| Compound | Symmetry | Theory | Remark | E_form [eV atom⁻¹] |
|---|---|---|---|---|
| Sr2TaSnO6 | Fm-3m | DFT (LDA) | doubtful: it includes the strain energy of another functional's geometry | -2.92 |